1. amorphous In-Ga-Zn oxide (In:Ga:Zn = 3:1:1), O atom (neighbours In at 2.04 Å (which has 6 O), In at 2.10 Å (5 O), In at 2.10 Å (6 O); 2.81 Å from the defect) at an O vacancy holding one H (charge +1; as H on metal; the missing O was bonded to 2 In, 1 Ga and 1 Zn; nearest metals Ga at 1.7 Å, In at 2.2 Å, In at 2.3 Å, Zn at 2.7 Å and Ga at 3.2 Å): LAK on r2SCAN geometries (remark: such values missed their lab check; a learned potential made the glass; includes a lasting rearrangement of the glass) quadrupole coupling C_Q of ¹⁷O 4.05 MHz, field-gradient asymmetry η 0.74
2. amorphous Ga-Zn mixed oxide with a molar Ga-to-Zn ratio of 2:1, O atom (bonded to 2 Ga and 1 Zn; 2.99 Å from the defect) at an O vacancy (charge 0; the missing O was bonded to 2 Ga and 2 Zn; nearest metals Zn at 2.1 Å, Ga at 2.2 Å, Ga at 2.2 Å, Zn at 2.3 Å and Ga at 3.5 Å): HSE06 on r2SCAN geometries (remark: such values missed their lab check; a learned potential made the glass) quadrupole coupling C_Q of ¹⁷O 4.49 MHz
3. amorphous In-Ga mixed oxide with a molar In-to-Ga ratio of 2:1, O atom (bonded to 3 In and 1 Ga at 1.95 to 2.36 Å), defect-free, quenched sample 7: HSE06 on r2SCAN geometries (remark: such values missed their lab check; a learned potential made the glass) quadrupole coupling C_Q of ¹⁷O 2.25 MHz
4. amorphous In-Zn oxide (In:Zn = 1:1), O atom (bonded to 2 In and 2 Zn; 3.72 Å from the defect) at an O vacancy with one H 2.0 Å away (charge -1; as H on metal; the missing O was bonded to 3 In and 1 Zn; the metals nearest to the vacant site are Zn at 1.5 Å, In at 2.0 Å, In at 2.3 Å, In at 2.8 Å and In at 3.0 Å): LAK on r2SCAN geometries (remark: such values missed their lab check; a learned potential made the glass; it may ionize in a larger cell; metals trap two of the electrons, and in HSE06 such forms are almost never as stable as charge +1; the sign means little, as η is near 1) quadrupole coupling C_Q of ¹⁷O -1.46 MHz
5. amorphous Ga-Zn mixed oxide with a molar Ga-to-Zn ratio of 1:2, O atom (bonded to 1 Ga and 3 Zn; 2.78 Å from the defect) at an O vacancy holding two H (charge 0; as two H on metals; the missing O was bonded to 1 Ga and 3 Zn; nearest metals Ga at 1.8 Å, Zn at 2.1 Å, Zn at 2.2 Å, Zn at 3.1 Å and Zn at 3.2 Å): LAK on r2SCAN geometries (remark: such values missed their lab check; a learned potential made the glass; includes a lasting rearrangement of the glass) quadrupole coupling C_Q of ¹⁷O 3.05 MHz
6. a-InGaZnO (In:Ga:Zn = 2:1:2), O atom (bonded to 2 In and 2 Zn; 3.32 Å from the defect) at interstitial H (charge +1; as a hydroxyl; nearest metals Zn at 2.5 Å, In at 2.7 Å, Zn at 2.7 Å, In at 2.8 Å and In at 3.5 Å): LAK on r2SCAN geometries (remark: such values missed their lab check; a learned potential made the glass; includes a lasting rearrangement of the glass) quadrupole coupling C_Q of ¹⁷O 1.19 MHz
7. amorphous In-Ga mixed oxide with a molar In-to-Ga ratio of 1:2, O atom (bonded to 3 Ga at 1.84 to 1.92 Å), defect-free, quenched sample 3: HSE06 on r2SCAN geometries (remark: such values missed their lab check; a learned potential made the glass) quadrupole coupling C_Q of ¹⁷O 7.19 MHz
8. amorphous In-Ga mixed oxide with a molar In-to-Ga ratio of 1:5, O atom (bonded to 3 Ga; 2.84 Å from the defect) (the higher in coupling of 2 such) at an O vacancy with two H 3.9 and 4.1 Å away (charge 0; as two H on metals; the missing O was bonded to 3 Ga; the metals nearest to the vacant site are Ga at 2.1 Å, Ga at 2.1 Å, Ga at 2.8 Å, Ga at 2.9 Å and Ga at 2.9 Å): r²SCAN (remark: such values missed their lab check; a learned potential made the glass; includes a lasting rearrangement of the glass) quadrupole coupling C_Q of ¹⁷O 4.93 MHz, field-gradient asymmetry η 0.42
9. amorphous In-Ga-Zn oxide (In:Ga:Zn = 1:4:1), O atom (bonded to 2 Ga and 2 Zn; 3.01 Å from the defect) at an O vacancy (charge +2; the missing O was bonded to 1 In, 1 Ga and 1 Zn; nearest metals Ga at 2.0 Å, Zn at 2.3 Å, In at 2.8 Å, Ga at 3.1 Å and Zn at 3.1 Å): HSE06 on r2SCAN geometries (remark: such values missed their lab check; a learned potential made the glass; includes a lasting rearrangement of the glass) quadrupole coupling C_Q of ¹⁷O 4.52 MHz
10. amorphous In-Zn mixed oxide with a molar In-to-Zn ratio of 5:1, O atom (of a hydroxyl; neighbours In at 2.22 Å (which has 5 O), In at 2.26 Å (5 O), In at 2.27 Å (6 O); H at 1.002 Å; 1.0 Å from the defect) at interstitial H (charge +1; as a hydroxyl; nearest metals In at 2.5 Å, In at 2.6 Å, In at 2.7 Å, In at 2.8 Å and Zn at 2.9 Å): HSE06 on r2SCAN geometries (remark: such values missed their lab check; a learned potential made the glass) quadrupole coupling C_Q of ¹⁷O -4.10 MHz, field-gradient asymmetry η 0.74
11. a-InGaZnO (In:Ga:Zn = 3:2:1), O atom (bonded to 2 In and 1 Ga; 3.27 Å from the defect) at an O vacancy holding two H (charge 0; as two H on metals; the missing O was bonded to 2 In and 1 Ga; nearest metals Ga at 2.0 Å, In at 2.0 Å, In at 2.2 Å, Ga at 3.2 Å and Ga at 3.4 Å): r²SCAN (remark: such values missed their lab check; a learned potential made the glass) quadrupole coupling C_Q of ¹⁷O 5.70 MHz, field-gradient asymmetry η 0.25
12. amorphous In-Zn mixed oxide with a molar In-to-Zn ratio of 2:1, O atom (bonded to 3 In; 2.52 Å from the defect) at an O vacancy holding one H (charge -1; as H on metal; the missing O was bonded to 4 In; nearest metals In at 1.7 Å, In at 2.4 Å, In at 2.5 Å, In at 2.5 Å and Zn at 2.8 Å): r²SCAN (remark: such values missed their lab check; a learned potential made the glass; it may ionize in a larger cell; metals trap two of the electrons, and in HSE06 such forms are almost never as stable as charge +1; includes a lasting rearrangement of the glass) quadrupole coupling C_Q of ¹⁷O 3.62 MHz, field-gradient asymmetry η 0.21
13. a-InGaZnO (In:Ga:Zn = 4:1:1), O atom (bonded to 4 In; 3.12 Å from the defect) at an O vacancy with one H 3.7 Å away (charge -1; as H on metal; the missing O was bonded to 4 In; the metals nearest to the vacant site are Ga at 1.7 Å, In at 1.7 Å, In at 1.8 Å, In at 3.2 Å and Zn at 3.6 Å): r²SCAN (remark: such values missed their lab check; a learned potential made the glass; it may ionize in a larger cell; metals trap two of the electrons, and in HSE06 such forms are almost never as stable as charge +1) quadrupole coupling C_Q of ¹⁷O 1.73 MHz, field-gradient asymmetry η 0.20
14. a-InGaZnO (In:Ga:Zn = 5:1:3), O atom (bonded to 3 In and 1 Zn; 3.09 Å from the defect) at interstitial H (charge -1; as H on metal; nearest metals Zn at 1.7 Å, Zn at 1.9 Å, In at 2.3 Å, Ga at 2.4 Å and Zn at 3.1 Å): r²SCAN (remark: such values missed their lab check; a learned potential made the glass; usually not the lowest form at this charge) quadrupole coupling C_Q of ¹⁷O 1.71 MHz, field-gradient asymmetry η 0.64
15. a-Ga2O3, O atom (bonded to 3 Ga; 3.36 Å from the defect) at interstitial H (charge -1; as a hydroxyl; nearest metals Ga at 2.5 Å, Ga at 2.5 Å, Ga at 2.7 Å, Ga at 3.2 Å and Ga at 3.2 Å): LAK on r2SCAN geometries (remark: such values missed their lab check; a learned potential made the glass; metals trap two of the electrons) quadrupole coupling C_Q of ¹⁷O 5.85 MHz
16. amorphous In-Ga-Zn oxide (In:Ga:Zn = 1:1:4), O atom (neighbours Ga at 1.87 Å (which has 4 O), Zn at 2.00 Å (4 O), Zn at 2.07 Å (4 O), Zn at 2.15 Å (4 O); 3.15 Å from the defect) at an O vacancy (charge +2; the missing O was bonded to 1 In, 1 Ga and 2 Zn; nearest metals Zn at 2.6 Å, In at 2.6 Å, Ga at 2.7 Å, Zn at 2.8 Å and Ga at 3.2 Å): r²SCAN (remark: such values missed their lab check; a learned potential made the glass) quadrupole coupling C_Q of ¹⁷O -2.68 MHz, field-gradient asymmetry η 0.42
17. a-InGaZnO (In:Ga:Zn = 1:3:2), O atom (bonded to 1 In, 1 Ga and 2 Zn; 2.81 Å from the defect) at an O vacancy holding one H (charge +1; as H on metal; the missing O was bonded to 2 Ga and 1 Zn; nearest metals Ga at 1.8 Å, Ga at 1.9 Å, Zn at 2.2 Å, Ga at 2.9 Å and Zn at 3.4 Å): LAK on r2SCAN geometries (remark: such values missed their lab check; a learned potential made the glass) quadrupole coupling C_Q of ¹⁷O 3.29 MHz
18. a-InGaZnO (In:Ga:Zn = 1:3:6), O atom (bonded to 2 Ga and 1 Zn; 3.08 Å from the defect) (the lower in coupling of 2 such) at an O vacancy (charge +2; the missing O was bonded to 1 Ga and 3 Zn; nearest metals Ga at 2.0 Å, Zn at 2.1 Å, Zn at 2.7 Å, Zn at 2.8 Å and Ga at 3.4 Å): LAK on r2SCAN geometries (remark: such values missed their lab check; a learned potential made the glass) quadrupole coupling C_Q of ¹⁷O 5.03 MHz
19. a-InGaZnO (In:Ga:Zn = 1:1:2), O atom (bonded to 1 In and 2 Ga; 3.09 Å from the defect) at an O vacancy holding one H (charge -1; as H on metal; the missing O was bonded to 2 Ga and 1 Zn; nearest metals Ga at 1.5 Å, Ga at 1.7 Å, Zn at 2.1 Å, Zn at 3.2 Å and Zn at 3.4 Å): r²SCAN (remark: such values missed their lab check; a learned potential made the glass; metals trap two of the electrons, and in HSE06 such forms are almost never as stable as charge +1) quadrupole coupling C_Q of ¹⁷O 5.17 MHz, field-gradient asymmetry η 0.59
20. amorphous In-Zn oxide (In:Zn = 1:3), O atom (bonded to 2 In and 2 Zn; 3.23 Å from the defect) at an O vacancy (charge 0; the missing O was bonded to 1 In and 3 Zn; nearest metals In at 1.7 Å, Zn at 1.8 Å, Zn at 2.1 Å, Zn at 2.5 Å and In at 3.3 Å): r²SCAN (remark: such values missed their lab check; a learned potential made the glass; it may ionize in a larger cell; the sign means little, as η is near 1) quadrupole coupling C_Q of ¹⁷O 2.16 MHz, field-gradient asymmetry η 0.99
21. amorphous Ga-Zn mixed oxide with a molar Ga-to-Zn ratio of 5:1, O atom (bonded to 2 Ga and 1 Zn; 2.69 Å from the defect) at an O vacancy (charge 0; the missing O was bonded to 3 Ga; nearest metals Ga at 1.5 Å, Ga at 1.7 Å, Ga at 2.4 Å, Ga at 3.1 Å and Ga at 3.4 Å): r²SCAN (remark: such values missed their lab check; a learned potential made the glass) quadrupole coupling C_Q of ¹⁷O 5.15 MHz, field-gradient asymmetry η 0.69
22. a-In2O3, O atom (bonded to 4 In; 2.85 Å from the defect) at interstitial H (charge -1; as a hydroxyl; nearest metals In at 2.6 Å, In at 2.7 Å, In at 2.7 Å, In at 2.7 Å and In at 2.9 Å): LAK on r2SCAN geometries (remark: such values missed their lab check; a learned potential made the glass; it may ionize in a larger cell; metals trap two of the electrons, and in HSE06 such forms are almost never as stable as charge +1) quadrupole coupling C_Q of ¹⁷O 1.26 MHz
23. amorphous In-Ga-Zn oxide (In:Ga:Zn = 2:3:1), O atom (bonded to 2 In, 1 Ga and 1 Zn at 1.85 to 2.36 Å), defect-free, quenched sample 3: HSE06 on r2SCAN geometries (remark: such values missed their lab check; a learned potential made the glass) quadrupole coupling C_Q of ¹⁷O 4.21 MHz
24. amorphous In-Zn mixed oxide with a molar In-to-Zn ratio of 1:2, O atom (bonded to 3 In and 1 Zn; 2.92 Å from the defect) at an O vacancy holding one H (charge -1; as H on metal; the missing O was bonded to 2 In and 2 Zn; nearest metals Zn at 1.9 Å, In at 1.9 Å, Zn at 2.4 Å, In at 2.6 Å and Zn at 3.0 Å): r²SCAN (remark: such values missed their lab check; a learned potential made the glass; it may ionize in a larger cell; metals trap two of the electrons, and in HSE06 such forms are almost never as stable as charge +1; the sign means little, as η is near 1) quadrupole coupling C_Q of ¹⁷O 1.61 MHz, field-gradient asymmetry η 0.96
25. amorphous InGaZnO4 (cooled at 3 K/ps), O atom (bonded to 4 In; 2.98 Å from the defect) at an O vacancy holding one H (charge -1; as H on metal; the missing O was bonded to 2 In and 1 Zn; nearest metals In at 1.8 Å, In at 1.9 Å, Zn at 2.2 Å, Ga at 3.3 Å and Zn at 3.5 Å): r²SCAN (remark: such values missed their lab check; a learned potential made the glass; it may ionize in a larger cell; metals trap two of the electrons, and in HSE06 such forms are almost never as stable as charge +1) quadrupole coupling C_Q of ¹⁷O 3.13 MHz, field-gradient asymmetry η 0.47
26. a-InGaZnO (In:Ga:Zn = 1:2:1), O atom (bonded to 3 Ga; 3.09 Å from the defect) at interstitial H (charge +1; as a hydroxyl; nearest metals Ga at 2.5 Å, Ga at 2.5 Å, Zn at 2.9 Å, In at 3.0 Å and In at 3.9 Å): HSE06 on r2SCAN geometries (remark: such values missed their lab check; a learned potential made the glass) quadrupole coupling C_Q of ¹⁷O 4.21 MHz
27. amorphous In-Ga-Zn oxide (In:Ga:Zn = 2:1:3), O atom (bonded to 2 Ga and 1 Zn at 1.84 to 2.15 Å), defect-free, quenched sample 3: r²SCAN (remark: such values missed their lab check; a learned potential made the glass) quadrupole coupling C_Q of ¹⁷O -4.29 MHz, field-gradient asymmetry η 0.57
28. amorphous In-Ga mixed oxide with a molar In-to-Ga ratio of 3:1, O atom (bonded to 4 In; 3.47 Å from the defect) at interstitial H (charge -1; as a hydroxyl; nearest metals In at 2.6 Å, In at 2.6 Å, In at 2.9 Å, In at 3.2 Å and In at 3.5 Å): HSE06 on r2SCAN geometries (remark: such values missed their lab check; a learned potential made the glass; metals trap two of the electrons, and in HSE06 such forms are almost never as stable as charge +1) quadrupole coupling C_Q of ¹⁷O -2.37 MHz
29. a-InGaZnO (In:Ga:Zn = 4:2:3), O atom (bonded to 2 In and 1 Zn; 2.81 Å from the defect) at an O vacancy with one H 2.8 Å away (charge -1; as H on metal; the missing O was bonded to 3 In; the metals nearest to the vacant site are In at 1.9 Å, In at 2.0 Å, In at 2.5 Å, In at 3.1 Å and In at 3.2 Å): LAK on r2SCAN geometries (remark: such values missed their lab check; a learned potential made the glass; metals trap two of the electrons, and in HSE06 such forms are almost never as stable as charge +1) quadrupole coupling C_Q of ¹⁷O 4.68 MHz
30. amorphous In-Ga-Zn oxide (In:Ga:Zn = 5:1:6), O atom (bonded to 3 In and 1 Zn at 1.96 to 2.25 Å), defect-free, quenched sample 6: r²SCAN (remark: such values missed their lab check; a learned potential made the glass) quadrupole coupling C_Q of ¹⁷O -1.98 MHz, field-gradient asymmetry η 0.88
31. amorphous Ga-Zn mixed oxide with a molar Ga-to-Zn ratio of 1:1, O atom (neighbours Ga at 1.87 Å (which has 3 O), Zn at 1.91 Å (4 O), Zn at 1.96 Å (4 O); 2.74 Å from the defect) at an O vacancy holding one H (charge -1; as H on metal; the missing O was bonded to 2 Ga and 1 Zn; nearest metals Zn at 1.7 Å, Ga at 1.7 Å, Ga at 2.1 Å, Zn at 3.4 Å and Ga at 3.5 Å): LAK on r2SCAN geometries (remark: such values missed their lab check; a learned potential made the glass; metals trap two of the electrons) quadrupole coupling C_Q of ¹⁷O 4.60 MHz, field-gradient asymmetry η 0.38